Calculated properties

r²SCAN gives W2CoPt4Cu in P4/mmm, No. 123 a density of states within about 0.2 eV of the Fermi level of 0.921 states/eV per atom, a spin polarisation near the Fermi level of 13.82 % and a largest spin moment on one atom of 1.927 μB. LDA predicts that Co6NiTa2Ti2 in P3m1 has a density of states within about 0.4 eV of the Fermi level of 0.935 states/eV per atom. r²SCAN gives YSbO4 in I4_1/amd, No. 141 a volume of 14.7 Å³/atom. GGA-PBEsol predicts that Sr2Mg2ZnHg3Si4 in Cm, No. 8 has a volume of 21.3 Å³/atom.